First-principles data

We ran DFT (r2SCAN) on a Ga atom (bonded to 4 O; 2.55 Å from the defect) at interstitial H (charge +1; as a hydroxyl; nearest metals Ga at 2.3 Å, Ga at 2.5 Å, Ga at 2.6 Å, Ga at 2.7 Å and Ga at 2.9 Å) in amorphous oxide of In and Ga in the atomic ratio 1:5 (remark: such values missed their lab check; a learned potential made the glass) and found that its ⁷¹Ga QCC (C_Q) is 8.3 MHz and its asymmetry η$_Q$ of the quadrupole coupling tensor is 0.65.
When a Ga atom (bonded to 4 O at 1.84 to 1.90 Å) in a-InGaZnO (In:Ga:Zn = 1:4:1) (melt-quench model no. 3, without defects) is calculated with DFT (r2SCAN) (remark: such values missed their lab check; a learned potential made the glass), the ⁷¹Ga QCC (C_Q) is 16.0 MHz and the asymmetry η$_Q$ of the quadrupole coupling tensor is 0.52.
We ran LAK on r2SCAN geometries on a Ga atom (bonded to 5 O; 3.98 Å from the defect) at interstitial H (charge -1; as H on metal; nearest metals Ga at 1.6 Å, Ga at 1.8 Å, Ga at 3.3 Å, Ga at 3.3 Å and Ga at 3.4 Å) in am-Ga$_2$O$_3$ (remark: such values missed their lab check; a learned potential made the glass; usually not the lowest form at this charge) and found that its ⁷¹Ga QCC (C_Q) is -23.1 MHz.
When a Ga atom (neighbours O at 1.90, 1.98, 2.04 and 2.04 Å; H at 1.57 Å; nearest metal Ga at 3.12 Å; 1.57 Å from the defect) at an O vacancy holding two H (charge 0; as two H on metals; the missing O was bonded to 1 In and 2 Ga; nearest metals Ga at 2.0 Å, Ga at 2.2 Å, In at 2.3 Å, Ga at 2.8 Å and Ga at 3.5 Å) in amorphous oxide of In and Ga in the atomic ratio 1:2 is calculated with DFT (r2SCAN) (remark: such values missed their lab check; a learned potential made the glass), the ⁷¹Ga QCC (C_Q) is -20.9 MHz and the asymmetry η$_Q$ of the quadrupole coupling tensor is 0.39.
We ran LAK on r2SCAN geometries on a Ga atom (bonded to 5 O; 3.09 Å from the defect) at an O vacancy (charge 0; the missing O was bonded to 3 Ga; nearest metals Ga at 1.2 Å, Ga at 1.7 Å, Ga at 2.6 Å, Ga at 3.1 Å and Ga at 3.1 Å) in amorphous oxide of Ga and Zn in the atomic ratio 5:1 (remark: such values missed their lab check; a learned potential made the glass; includes a lasting rearrangement of the glass) and found that its ⁷¹Ga QCC (C_Q) is 22.1 MHz.
When a Ga atom (bonded to 4 O; 3.13 Å from the defect) at an O vacancy holding one H (charge +1; as H on metal; the missing O was bonded to 2 Ga and 1 Zn; nearest metals Ga at 1.8 Å, Zn at 2.0 Å, Ga at 3.1 Å, Ga at 3.5 Å and Zn at 3.6 Å) in amorphous oxide of Ga and Zn in the atomic ratio 1:1 is calculated with LAK on r2SCAN geometries (remark: such values missed their lab check; a learned potential made the glass; the sign means little, as η is near 1), the ⁷¹Ga QCC (C_Q) is -16.9 MHz.
When a Ga atom (bonded to 4 O; 3.20 Å from the defect) at interstitial H (charge -1; as a hydroxyl; nearest metals Zn at 2.3 Å, Ga at 2.5 Å, In at 2.7 Å, In at 3.0 Å and Ga at 3.1 Å) in a-InGaZnO (In:Ga:Zn = 2:3:1) is calculated with LAK on r2SCAN geometries (remark: such values missed their lab check; a learned potential made the glass; it may ionize in a larger cell; metals trap two of the electrons, and in HSE06 such forms are almost never as stable as charge +1; includes a lasting rearrangement of the glass), the ⁷¹Ga QCC (C_Q) is -8.9 MHz.
We ran LAK on r2SCAN geometries on a Ga atom (bonded to 4 O; 3.11 Å from the defect) at interstitial H (charge -1; as H on metal; nearest metals Ga at 1.5 Å, Ga at 2.5 Å, Ga at 2.8 Å, Ga at 3.0 Å and Ga at 3.1 Å) in amorphous oxide of Ga and Zn in the atomic ratio 2:1 (remark: such values missed their lab check; a learned potential made the glass; usually not the lowest form at this charge) and found that its ⁷¹Ga QCC (C_Q) is -14.1 MHz.
We ran DFT (r2SCAN) on a Ga atom (bonded to 4 O; 3.84 Å from the defect) at an O vacancy holding one H (charge +1; as H on metal; the missing O was bonded to 2 In and 1 Ga; nearest metals Ga at 1.9 Å, In at 2.3 Å, In at 2.3 Å, Zn at 3.0 Å and In at 3.7 Å) in a-InGaZnO (In:Ga:Zn = 1:2:1) (remark: such values missed their lab check; a learned potential made the glass) and found that its ⁷¹Ga QCC (C_Q) is 11.5 MHz and its asymmetry η$_Q$ of the quadrupole coupling tensor is 0.59.
When a Ga atom (bonded to 4 O; 3.64 Å from the defect) at interstitial H (charge +1; as a hydroxyl; nearest metals Zn at 2.5 Å, Ga at 2.5 Å, Zn at 2.6 Å, Zn at 2.9 Å and Zn at 3.1 Å) in amorphous oxide of Ga and Zn in the atomic ratio 1:2 is calculated with LAK on r2SCAN geometries (remark: such values missed their lab check; a learned potential made the glass), the ⁷¹Ga QCC (C_Q) is -9.4 MHz.